First-principles data

α-vanadia, +1% equibiaxial strain in (001), other strain components zero | MACE-MPA-0 (machine-learned potential) (remark: doubtful: it relaxed to a cell whose proportions differ from the given one's by over 8%) | strain energy 2.132 meV/atom | mean in-plane stress (negative in compression) 2.357 GPa
MgAg<sub>2</sub>SnSe<sub>4</sub> [No. 121], +1% equibiaxial strain in (100), other strain components zero | rMS-RPBEl | strain energy 1.444 meV/atom | mean in-plane stress (negative in compression) 0.871 GPa
zinc-blende AlP [F-43m], -3% biaxial strain in the (111) plane | r²SCAN | strain energy 24.45 meV/atom | mean in-plane stress (negative in compression) -6.588 GPa
Lu<sub>3</sub>CuO<sub>6</sub> [No. 2], +3% strain along [100], no Poisson relaxation | MACE-MPA-0 (machine-learned potential) | strain energy 7.894 meV/atom | σ (uniaxial, tension positive) 6.622 GPa
GeSiC<sub>2</sub> [No. 115], +2.4% equibiaxial strain in (001), other strain components zero | GGA-PBEsol | strain energy 18.27 meV/atom | mean in-plane stress (negative in compression) 10.56 GPa
chalcopyrite beryllium silicon nitride [No. 122], +2% equibiaxial strain in (110), other strain components zero | GGA-PBEsol | strain energy 11.83 meV/atom | mean in-plane stress (negative in compression) 11.12 GPa
CaWO<sub>4</sub> (calcium tungsten oxide) [No. 13], biaxial ε<sub>∥</sub> = +0.8%, (100) plane | vdW-DF-cx | strain energy 0.905 meV/atom | mean in-plane stress (negative in compression) 1.436 GPa
GaAl4N5 [Imm2], +1% uniaxial strain along [100] | r²SCAN | strain energy 0.986 meV/atom | σ (uniaxial, tension positive) 3.257 GPa